crystal  case  functional  remark  nearest-neighbour distance from the molecule's Cl to surface Ta [Å]  nearest-neighbour distance from the molecule's Hf to surface N [Å]  h(Hf) of the precursor above the uppermost heavy atom of the unperturbed layer [Å]  q_Bader of the adsorbed molecule [e]
bare TaN(100) (cubic, distorted)  HfCl4 adsorbed on a full inhibitor layer of aniline (bound by aniline → C6H6N* + ½ H2; 3.9 per nm²), less one molecule per cell,, 1.54 nm² cell  r2SCAN+rVV10  its electronic state is in doubt; the ideal slab's distortion is peculiar to this cell  2.52  2.22  -2.5  -0.45